Calculated properties

| crystal | symmetry | functional | formation enthalpy [eV/atom] |
|---|---|---|---|
| CrPoI | C2/m | r2SCAN+rVV10 | -0.4 |
| TiWO4 | P2/c | r²SCAN | -2.6 |
| LuScMn2Si2 | P21/c | r²SCAN | -0.7 |
| CaCdVO3Te | P21 | r²SCAN | -2.2 |
| NiRh4Bi5 | Cmcm | r2SCAN+rVV10 | -0.1 |
| Mg8NiIn2 | Immm | r²SCAN | -0.1 |
| Ta4Mn5CoAl2 | C2/m | r²SCAN | -0.2 |
| Pt2NiIn | P4/mmm | r²SCAN | -0.4 |
| Sr4CaSi2 | P21/m | r²SCAN | -0.4 |
| AgAlTi2O6 | C2/m | r²SCAN | -2.8 |
| Pd3AgSe | Pa-3 | r²SCAN | -0.2 |
| Zn2MoO5 | Immm | r²SCAN | -1.7 |